Calculated properties

formula, space group, case, functional, remark, result
Rh(211): cyclo[CCH(O)CH₂CH₂CCHCH₂CH]* → cyclo[CCH(O)CH₂CH₂CCHCHCH]* + H*, -, -, harmonic transition-state theory on RPBE//rev-vdW-DF2, -, "log10 of the forward rate constant in s⁻¹ (200 °C) 8.3; log10 of the forward rate constant in s⁻¹ (300 °C) 9.2; log10 of the forward rate constant in s⁻¹ (400 °C) 9.7; log10 of the backward rate constant in s⁻¹ (300 °C, per site at unit coverages) 2.7"
Si, -, "substitutional Ag dopant complexed with interstitial H, charge +1, spin 1/2, about C1 symmetry, nucleus: Si with 4 Si at 2.35 to 2.36 Å, 3.74 Å from the atom with the most spin", DD-PBE0 on HSE06 geometries, the isotropic part lacks core polarization, isotropic ²⁹Si hyperfine coupling a -14.5 MHz; axial ²⁹Si hyperfine coupling b (A∥ = a + 2b) -4.26 MHz
a free-standing (101) film of 6 cation layers cut from tetragonal (P42/nmc) Hf0.5Zr0.5O2, -, "indexed on a 3.6 × 3.6 × 5.2 Å cell, Hf and Zr in alternate planes, bare, doped with 1 Ge for Hf per 45 Å² cell, dopants in the middle layers", LDA on r2SCAN+rVV10 geometries, not checked against measurements, solution energy (taking up rutile GeO2 and giving off monoclinic HfO2) 0.152 eV per Ge; magnitude of the change on doping in the vacuum-level step 0.03 eV
one Ga atom on free-standing monolayer h-BN with a four-atom hole (one N and its three neighbours) whose 6 rim atoms each carry one H, -, -, rev-vdW-DF2 on r2SCAN+rVV10 geometries, the same calculation in r2SCAN+rVV10 missed its lab check, "binding energy (at its deepest site, against the free atom, positive if bound) 0.46 eV; energy relative to the free atom (at the transition state for passing through) 0.62 eV; energy relative to an adatom on the pristine sheet (at its deepest site) -0.15 eV; energy relative to an adatom on the pristine sheet (at the transition state for passing through) 0.93 eV"
gaseous LuI, -, name: lutetium monoiodide, r2SCAN-D4//ωB97X-D3(BJ), not checked against measurements, vertical ionization energy 6.67 eV; adiabatic ionization energy 6.68 eV
β-Si₃N₄, "P6₃/m, no. 176", "Si-on-N antisite defect complexed with interstitial H, charge -1, spin 1/2, on the N site with 3 Si at a mean 1.74 Å, about C1 symmetry, nucleus: Si with 3 N at 1.71 to 1.79 Å and 1 Si at 2.14 Å, 2.14 Å from the atom with the most spin", PBEsol on HSE06 geometries, this charge is never the stable one, net spin on the atom (in its Voronoi cell) 0.038 electrons
TiNiSi-type LaPtSn, "Pnma, no. 62", "DFT-r2SCAN optimised structure, b0 < a0 < c0", r2SCAN with spin–orbit coupling, -, ballistic conductance per area (across the (111) plane) 0.393 ×10¹⁵ S/m²
amorphous InGaZnO_x (In/Ga/Zn molar ratio 1/3/6), -, "Ga atom (bonded to 4 O at 1.85 to 1.88 Å), undefected host, quenched structure no. 3", r2SCAN with semicore states, such values missed their lab check; a learned potential made the glass, quadrupole coupling C_Q of ⁷¹Ga 19.9 MHz
Cu, Fm-3m, "free-standing 0.85 nm diameter [111] nanowire, 31 atoms per repeat", r²SCAN, -, mean change in bond length on relaxing from the ideal cut -1.6 %; largest distance between nuclei across the wire 7.4 Å
amorphous In-Ga-Zn oxide (In:Ga:Zn = 4:1:1), -, "Ga atom (neighbours O at 1.79, 1.82 and 1.87 Å; nearest metal Zn at 2.74 Å; 1.77 Å from the defect) with the most spin in its sphere at an O vacancy (charge +1; the missing O was bonded to 1 In, 1 Ga and 2 Zn; nearest metals Ga at 1.8 Å, In at 2.3 Å, Zn at 2.3 Å, Zn at 2.5 Å and Zn at 3.4 Å)", LAK on r2SCAN geometries, a learned potential made the glass; it may ionize in a larger cell; this form is never the stable one in HSE06, net s spin on the atom (in its PAW sphere) 0.082 electrons; net p spin on the atom (in its PAW sphere) 0.095 electrons; net d spin on the atom (in its PAW sphere) 0.005 electrons
Al₂O₃ (amorphous), -, "one He atom, static geometry at the minimum-energy site of one simulation cell, centre 2.52 Å from the closest atom of the guest-free glass, closest contact He···Al = 2.58 Å", r2SCAN+rVV10, a learned potential made the glass, Bader charge of He -0.03 e; largest displacement of an atom of the glass 0.07 Å; strain energy of the glass 0.01 eV
amorphous In-Ga-Zn oxide (In:Ga:Zn = 2:1:3), -, "O atom (bonded to 3 In and 1 Zn; 2.83 Å from the defect) at an O vacancy (charge +2; the missing O was bonded to 2 In and 2 Zn; nearest metals Zn at 2.5 Å, Zn at 2.5 Å, In at 2.5 Å, In at 3.0 Å and Zn at 3.1 Å)", r²SCAN, such values missed their lab check; a learned potential made the glass, quadrupole coupling C_Q of ¹⁷O -2.75 MHz; field-gradient asymmetry η 0.74